When TaCu3Te2Se2 (space group F-43m, cubic) is calculated with HSE06 hybrid DFT, the theoretical band gap is 2.1 eV.

We ran r²SCAN, for the best-conducting or the mean polarisation on Mo7NbK8O24 (space group Pm-3m, cubic) and found that its lowest plasmon energy for the electric field along the most conductive direction or averaged over directions is 2.04 eV.

When MgZn2-type Tc2Sc is calculated with r2SCAN meta-GGA, the density is 7.95 g/cc, the energy relative to competing phases is -111 meV/atom and the density of states at the Fermi level is 1.04 per eV per atom.

We ran HSE06 hybrid DFT on TiBa2PoO6 (space group R3, rhombohedral) and found that its E_form is -2.5 eV atom⁻¹.